Ti2CSi(010) slab [Pmc21], 9.4 Å thick; PBEsol; mean nearest-neighbour (NN) spacing: 2.174 angstrom; vertical distance between the film's topmost and bottommost nuclei: 8.468 angstrom; minimum interatomic distance: 2.057 angstrom
NiAs2O6(11-20) slab [P-31m], 9.7 Å thick; PBE; mean nearest-neighbour (NN) spacing: 1.832 angstrom; vertical distance between the film's topmost and bottommost nuclei: 9.369 angstrom; minimum interatomic distance: 1.740 angstrom
LiMg2Pt(110) slab [Fm-3m], 9.0 Å thick; PBEsol; mean nearest-neighbour (NN) spacing: 2.688 angstrom; vertical distance between the film's topmost and bottommost nuclei: 6.934 angstrom; minimum interatomic distance: 2.623 angstrom
rutile VO2 [P42/mnm], (100) surface, 4.5 Å film; PBEsol; mean nearest-neighbour (NN) spacing: 1.789 angstrom; vertical distance between the film's topmost and bottommost nuclei: 4.138 angstrom; minimum interatomic distance: 1.786 angstrom
RuCoSi2(100) slab [P21], 4.6 Å thick; PBE; mean nearest-neighbour (NN) spacing: 2.327 angstrom; vertical distance between the film's topmost and bottommost nuclei: 3.365 angstrom; minimum interatomic distance: 2.316 angstrom
SrPdCdGa2(100) slab [P4/nmm], 4.4 Å thick; PBEsol; mean nearest-neighbour (NN) spacing: 2.667 angstrom; vertical distance between the film's topmost and bottommost nuclei: 3.147 angstrom; minimum interatomic distance: 2.486 angstrom
KCaCO3F(11-20) slab [P-6m2], 10.3 Å thick; PBE; mean nearest-neighbour (NN) spacing: 1.784 angstrom; vertical distance between the film's topmost and bottommost nuclei: 9.730 angstrom; minimum interatomic distance: 1.268 angstrom
nickel monophosphide(010) slab [Pbca], 3.4 Å thick; PBEsol; mean nearest-neighbour (NN) spacing: 2.170 angstrom; vertical distance between the film's topmost and bottommost nuclei: 1.855 angstrom; minimum interatomic distance: 2.170 angstrom
PdNiSi2(100) slab [P21], 9.1 Å thick; PBE; mean nearest-neighbour (NN) spacing: 2.372 angstrom; vertical distance between the film's topmost and bottommost nuclei: 8.116 angstrom; minimum interatomic distance: 2.337 angstrom
TaAsCl [R3m], sheet, number of layers: 3; PBE+D3(BJ); mean nearest-neighbour (NN) spacing: 2.586 angstrom; z_max − z_min of the atomic positions: 17.76 angstrom; mean interlayer d-spacing: 6.961 angstrom
IrCoSi2(001) slab [P21], 9.2 Å thick; PBE; mean nearest-neighbour (NN) spacing: 2.359 angstrom; vertical distance between the film's topmost and bottommost nuclei: 7.566 angstrom; minimum interatomic distance: 2.301 angstrom
platinum dialuminide, (110) film, thickness of about 8 Å, with substitution of the outermost Al by In; PBEsol; mean nearest-neighbour (NN) spacing: 2.532 angstrom; z_max − z_min of the atomic positions: 6.991 angstrom; first-neighbor distance from a substitutional site to the film's host atoms: 2.646 angstrom